Computed values

Q: What does transition-state theory on r2SCAN+rVV10 give for the reaction O-H* + Ge2H6 → O-GeH3* + GeH4 (first ligand exchange; GeH3 = germyl) on α-cristobalite SiO<sub>2</sub>(101) with a single-silanol density of 4.9 nm⁻² (1.63 nm² surface cell) (remark: this method missed its lab check on barriers)?
A: The log10 of the pseudo-first-order rate constant (s⁻¹) for reaction of a free site with the gas at 1 Torr and 100 °C is -20.4, the log10 of the pseudo-first-order rate constant (s⁻¹) for reaction of a free site with the gas at 1 Torr and 200 °C is -15.9, the log10 of the pseudo-first-order rate constant (s⁻¹) for reaction of a free site with the gas at 1 Torr and 300 °C is -13.0, the log10 of the pseudo-first-order rate constant (s⁻¹) for reaction of a free site with the gas at 1 Torr and 400 °C is -10.9, the log10 of the rate constant (s⁻¹) for reaction from the adsorbed state at 100 °C is -13.9 and the log10 of the rate constant (s⁻¹) for reaction from the adsorbed state at 200 °C is -8.6.

Task: estimate the transition-state theory on r2SCAN+rVV10 result for the etch step (*Si)2(*SiH)Si(OH) + HBr(g) → (*Si)2(*SiH)SiBr + H2O(g) (HBr replacing OH) on OH,H-co-terminated Si(100)-(2×1), one OH and one H per dimer, with same-side placement of every OH in the row (surface unit cell of 1.18 nm²) (remark: this method missed its lab check on barriers; a higher saddle may lie on the way; the saddle covers only a later part of the step; the surface is metastable, as it has a lower form).
Answer: log10 of the rate of passing over the activation barrier in s⁻¹ per available site, gas reactant at 1 Torr, 25 °C -0.1, log10 of the rate of passing over the activation barrier in s⁻¹ per available site, gas reactant at 1 Torr, 250 °C 0.6, log10 of the rate of passing over the activation barrier in s⁻¹ per available site, gas reactant at 1 Torr, 600 °C 1.1, log10 of the rate constant (s⁻¹) from the adsorbed state at 25 °C 2.8, log10 of the rate constant (s⁻¹) from the adsorbed state at 250 °C 7.1 and log10 of the rate constant (s⁻¹) from the adsorbed state at 600 °C 9.3